[LDA on r²SCAN+rVV10 geometries] free-standing HfO₂ slab (parent phase: polar orthorhombic Pca21, orientation: (001), cation layers: 6), polar axis c, with 3 H2O taken up on each face per 26 Å² cell, faces named by its polarization as cut (remark: not checked against measurements; the film left that phase as it relaxed, and what it became depends on the search): surface excess energy per unit area relative to the parent crystal and gaseous H₂O at 0 K, averaged over both sides = -1.074 J/m^2, energy measured from the monoclinic (P21/c) bulk and a reservoir of free H₂O at 0 K = -244.2 meV per cation
[r²SCAN on r²SCAN+rVV10 geometries] substrate-free ZrO₂ film 2 cation layers thick, cut parallel to the (001) plane of the non-polar Pbcn crystal, indexed on a 5.0 × 5.6 × 5.2 Å cell, bare (remark: not checked against measurements; the Pbcn crystal isn't quite a minimum; the film left that phase as it relaxed, and what it became depends on the search): surface excess energy per unit area relative to the parent crystal, averaged over both sides = 1.263 J/m^2, energy with respect to the bulk monoclinic (P21/c) phase = 1238.5 meV per cation, absolute vacuum-level difference between the two surfaces = 0.00 eV
[PBEsol on r²SCAN+rVV10 geometries] unsupported 2-cation-layer Hf₀.₅Zr₀.₅O₂ (110) slab cleaved from the tetragonal P42/nmc phase, indexed on a 3.6 × 3.6 × 5.2 Å cell, Hf and Zr in alternate planes, in-plane lattice relaxed, with areas as cut, bare, held to its symmetry (remark: not checked against measurements; the film left that phase as it relaxed, and what it became depends on the search): surface excess energy per unit area relative to the parent crystal, averaged over both sides = 2.640 J/m^2, energy with respect to the bulk monoclinic (P21/c) phase = 2267.2 meV per cation, absolute vacuum-level difference between the two surfaces = 0.01 eV